{"compound": "InGaN2", "space_group": "R-3m", "system": "at 8 GPa", "method": "PBEsol", "V/N [Å3/atom]": 10.6}
{"compound": "Mg10TlCd", "space_group": "C2", "method": "PET-MAD-S 1.6 (machine-learned potential)", "V/N [Å3/atom]": 22.4}